1. InAl2BAs4 (R3m, No. 160): r2SCAN lowest optical phonon at the zone centre (negative if imaginary) 45.54 cm⁻¹
2. Sr3Ca3SnS8 (R-3m), -1.5% uniaxial strain along [11-20]: PBEsol lowest optical phonon at the zone centre (negative if imaginary) 69.66 cm⁻¹
3. BaHBrCl (Pm, No. 6), (001) biaxial strain, ε = -0.5%: r2SCAN lowest optical phonon at the zone centre (negative if imaginary) 46.47 cm⁻¹, mean electronic relative permittivity 2.995, long-wavelength refractive index (mean over directions) 1.731
4. BaCaPtO3 (C2/m, No. 12): MACE-MPA-0 (machine-learned potential) lowest optical phonon at the zone centre (negative if imaginary) 69.85 cm⁻¹
5. La2TiNbGe2 (P-4m2, No. 115), (001) biaxial strain, ε = -1%: PBEsol lowest optical phonon at the zone centre (negative if imaginary) 75.28 cm⁻¹
6. LaCuZnGe2 (I-4m2, No. 119): PBEsol lowest optical phonon at the zone centre (negative if imaginary) -49.57 cm⁻¹
7. YScN2 (Pmmn), +1.5% biaxial strain in the (001) plane, other dimensions held: PBEsol (remark: doubtful: two programs disagree under PBEsol) lowest optical phonon at the zone centre (negative if imaginary) -25.41 cm⁻¹
8. Sc2S (P4/nmm, No. 129): PBEsol lowest optical phonon at the zone centre (negative if imaginary) 96.59 cm⁻¹
9. ordered ZnSe0.5Te0.5 (I-42d, No. 122): PET-OMAD-S (machine-learned potential) lowest optical phonon at the zone centre (negative if imaginary) 56.67 cm⁻¹, mean lattice thermal conductivity at 300 K 10.17 W/(m K), lattice thermal conductivity across the c axis at 300 K 10.35 W/(m K), lattice thermal conductivity along the c axis at 300 K 9.803 W/(m K), mean lattice thermal conductivity at 300 K with a single isotope of each element 10.51 W/(m K)
10. ordered TaW0.5Mo0.5P2 (Amm2, No. 38): PBEsol lowest optical phonon at the zone centre (negative if imaginary) 102.8 cm⁻¹, electron-phonon coupling constant λ 0.214, electrons' mean free path at 300 K 11.30 nm
11. InGaS2Se (Cmc2_1, No. 36), ε = -2.25% along [010], all other strain components zero: LDA lowest optical phonon at the zone centre (negative if imaginary) 41.71 cm⁻¹
12. W2Ta3 (C2/m, No. 12), same cell size and shape as Nb2Ta3: HSE06 lowest optical phonon at the zone centre (negative if imaginary) 94.50 cm⁻¹
13. InP, (110) in-plane biaxial strain of +2%, no out-of-plane cell relaxation: PBEsol lowest optical phonon at the zone centre (negative if imaginary) 276.7 cm⁻¹
14. PtRh2Ga (Cmmm, No. 65): HSE03 lowest optical phonon at the zone centre (negative if imaginary) 42.52 cm⁻¹
15. TiCr2CN2 (P3m1, No. 156): PET-OMat-S (machine-learned potential) lowest optical phonon at the zone centre (negative if imaginary) 203.2 cm⁻¹
16. La2Pt4ZnAg3 (C222, No. 21), (100) biaxial strain, ε = -1%: SevenNet-l3i5 (machine-learned potential) lowest optical phonon at the zone centre (negative if imaginary) 24.15 cm⁻¹
17. ordered Zr0.5Ti0.5Se1.5Te0.5 (P3m1, No. 156): r²SCAN+rVV10 lowest optical phonon at the zone centre (negative if imaginary) 24.98 cm⁻¹
18. Hf2WS3Se3 (P3m1, No. 156): r²SCAN+rVV10 lowest optical phonon at the zone centre (negative if imaginary) 20.12 cm⁻¹
19. BaSr3Pd (Pm-3m, No. 221): PBEsol lowest optical phonon at the zone centre (negative if imaginary) 41.35 cm⁻¹, electron-phonon coupling constant λ 0.148, electrons' mean free path at 300 K 11.62 nm
20. Sn2Cd3SSe4 (R3m), on the lattice of Sn2Ge3SSe4: PBEsol lowest optical phonon at the zone centre (negative if imaginary) 41.36 cm⁻¹
21. ordered AlP0.5Sb0.5 (P3m1, No. 156), uniaxial [11-20] strain of +3%: r2SCAN lowest optical phonon at the zone centre (negative if imaginary) 74.70 cm⁻¹, mean lattice thermal conductivity at 300 K 32.05 W/(m K), lattice thermal conductivity across the c axis at 300 K 36.85 W/(m K), lattice thermal conductivity along the c axis at 300 K 22.45 W/(m K), mean lattice thermal conductivity at 300 K with a single isotope of each element 32.80 W/(m K)
22. Y2ZrN3 (P-3m1, No. 164), under 12 GPa: PBEsol lowest optical phonon at the zone centre (negative if imaginary) 151.0 cm⁻¹
23. BaHfP2 (R-3m, No. 166): HSE06 lowest optical phonon at the zone centre (negative if imaginary) 83.00 cm⁻¹
24. Ca2AsI (R-3m, No. 166), same cell size and shape as Ca2PI: PBEsol lowest optical phonon at the zone centre (negative if imaginary) 70.55 cm⁻¹
25. Mg2Nb2O7 (C2/m, No. 12): PBEsol lowest optical phonon at the zone centre (negative if imaginary) 35.19 cm⁻¹, mean electronic relative permittivity 3.766, long-wavelength refractive index (mean over directions) 1.941
26. BeZn4SeTe4 (Imm2, No. 44): r2SCAN lowest optical phonon at the zone centre (negative if imaginary) 46.16 cm⁻¹, mean electronic relative permittivity 7.393, long-wavelength refractive index (mean over directions) 2.719
27. ordered In0.2Al0.8P0.6As0.4 (Imm2, No. 44), (001) biaxial strain, ε = -3.6%: SevenNet-l3i5 (machine-learned potential) lowest optical phonon at the zone centre (negative if imaginary) 61.66 cm⁻¹
28. SrMn2C2 (I4/mmm, No. 139): HSE06 lowest optical phonon at the zone centre (negative if imaginary) 77.00 cm⁻¹
29. Ti4GaSn (P-6m2, No. 187), (11-20) in-plane biaxial strain of -4.5%, no out-of-plane cell relaxation: r2SCAN lowest optical phonon at the zone centre (negative if imaginary) 94.32 cm⁻¹
30. Cu2NiIn (P4/mmm, No. 123): PBEsol lowest optical phonon at the zone centre (negative if imaginary) 122.3 cm⁻¹
31. WRuNi2 (I-4m2, No. 119): PBEsol lowest optical phonon at the zone centre (negative if imaginary) 150.6 cm⁻¹
32. Co2B (I4/mcm, No. 140), (001) in-plane biaxial strain of +1.6%, no out-of-plane cell relaxation: r2SCAN lowest optical phonon at the zone centre (negative if imaginary) 146.7 cm⁻¹